Calculated properties

Formula, Symmetry, Theory, Result
ordered YSi0.5Ge0.5, Amm2, r2SCAN, density of states within about 0.4 eV of the Fermi energy 0.475 states/eV per atom; max. Γ phonon freq. (computed cell) 297.0 cm-1; formation energy referenced to the Cmcm phases of YSi and YGe 7.424 meV atom⁻¹
Ag3Cu5, Cmmm, PBEsol, density of states within about 0.4 eV of the Fermi energy 0.294 states/eV per atom; max. Γ phonon freq. (computed cell) 222.7 cm-1
CuIr3, Cmmm, HSE06, density of states within about 0.4 eV of the Fermi energy 0.951 states/eV per atom; max. Γ phonon freq. (computed cell) 223.3 cm-1
WMo2Mn, Imm2, LDA, density of states within about 0.4 eV of the Fermi energy 1.129 states/eV per atom
Cu4AlGaS6, Cm, MS0, density of states within about 0.4 eV of the Fermi energy 0.518 states/eV per atom
Zn3Pb2SiP6, C2, vdW-DF-C09, density of states within about 0.4 eV of the Fermi energy 0.085 states/eV per atom
TiWCoPt, Pmmm, r2SCAN, density of states within about 0.4 eV of the Fermi energy 0.812 states/eV per atom
Ru5CoAl6, P4/mmm, r2SCAN, density of states within about 0.4 eV of the Fermi energy 0.680 states/eV per atom